1. A-type La₂O₃, Sc atom occupying a La lattice site, charge +1, spin 1/2, about Cs symmetry, nucleus: Sc with 4 O at 1.99 to 2.02 Å, part of the defect, 3.15 Å from the atom with the most spin: PBEsol on HSE06 geometries (remark: not checked against measurements) scandium-45 quadrupole coupling constant (QCC) -29.4 MHz
2. wurtzite GaN (P63mc), Sc on Ga's site next to a vacancy of N, charge -1, spin 1, about Cs symmetry, nucleus: Sc with 3 N at 2.11 to 2.13 Å, part of the defect and with the most spin: r2SCAN on HSE06 geometries (remark: not checked against measurements; the ground state is unsure; the sign means little, as η is near 1) scandium-45 quadrupole coupling constant (QCC) -9.36 MHz
3. ferroelectric orthorhombic HfO₂, Sc atom occupying a Hf lattice site adjacent to a Ti atom occupying a Hf lattice site, charge 0, spin 1/2, about C1 symmetry, nucleus: Sc with 7 O at 2.05 to 2.38 Å, part of the defect, 2.38 Å from the atom with the most spin: DD-PBE0 on HSE06 geometries (remark: not checked against measurements; a lower, rearranged state exists; the electron may be partly the host's own) scandium-45 quadrupole coupling constant (QCC) -25.1 MHz